With PBE, we obtain for a L12 TiZn3(111) slab [Pm-3m, No. 221] (4.5 Å film) (remark: doubtful: it includes the strain energy of another functional's geometry) a surface formation energy of 1.15 J/m2.
Calculations on a CdCl2(001) slab [Pnnm, No. 58] (9.7 Å film) with LDA (remark: doubtful: it includes the strain energy of another functional's geometry) yield a surface formation energy of 0.48 J/m2.
With MACE-MPA-0+D3(BJ) (machine-learned potential), we obtain for a ZnZrO3(11-20) slab [R3c, No. 161] (5.3 Å film) a surface formation energy of 1.40 J/m2.
Calculations on an AlNbN2(11-20) slab [R-3m, No. 166] (7.2 Å film) with PBE (remark: doubtful: it includes the strain energy of another functional's geometry) yield a surface formation energy of 2.72 J/m2.
Calculations on the (010) surface of FeCoB2 [Pmc21] (3.9 Å film) with SevenNet-l3i5 (machine-learned potential) yield a surface formation energy of 2.73 J/m2.
Calculations on the (100) surface of LaSi2TaO8 [I-4m2] (10.3 Å film) with SevenNet-0 (machine-learned potential) yield a surface formation energy of 0.37 J/m2.
Calculations on a trigonal Te(0001) slab (8.0 Å film) with LAK (remark: doubtful: it includes the strain energy of another functional's geometry) yield a surface formation energy of 0.60 J/m2.
With r2SCAN, we obtain for the (100) surface of Ga2AlSb3 [I-4m2] (8.8 Å film) a surface formation energy of 0.58 J/m2.